r²SCAN gives HfIn (space group P4/mmm) (species: In) an energy to give off solid In of 0.36 eV per In atom and a first-stage gravimetric indium release capacity of 15.7 %.